## Cu(110) (clean surface), surface Cu atom (bonded to 7 Cu, and to N of the adsorbate; 0.1 Å above the adsorbate-free surface's top heavy atom; one of 2 alike) beside the adsorbed product of the step NH3 → NH2* + H* (NH3 dissociates at a bond to H), surface coverage 0.93 nm⁻²
r²SCAN on r²SCAN+rVV10 geometries results
remark: the product may have lower forms
initial-state Bader charge of Cu (no core hole): 0.23 e
final-state partial charge on Cu from Bader analysis, including the charge of the core hole: 0.71 e